DFT results

Task: estimate the DD-PBE0 on HSE06 geometries result for B_Al–Hf_Al in wurtzite AlN (P63mc, #186) (charge 0, spin 1/2, about C1 symmetry, nucleus: Al with 4 N at 1.89 to 1.90 Å, 5.33 Å from the atom with the most spin) (remark: the isotropic part lacks core polarization).
Answer: isotropic hyperfine parameter a for ²⁷Al 38.7 MHz and ²⁷Al dipolar hyperfine coupling b (A∥ = a_iso + 2b) 1.72 MHz

Q: What does DD-PBE0 on HSE06 geometries give for F on O's site next to Mg on Al's site in alpha-Al2O3 (R-3c) (charge +1, spin 1/2, about C1 symmetry, nucleus: Al with 6 O at 1.85 to 1.95 Å, 1.94 Å from the atom with the most spin) (remark: HSE06, which gave the structure, may spread the hole too far; the isotropic part lacks core polarization)?
A: The isotropic hyperfine parameter a for ²⁷Al is -15.4 MHz and the ²⁷Al dipolar hyperfine coupling b (A∥ = a_iso + 2b) is 1.05 MHz.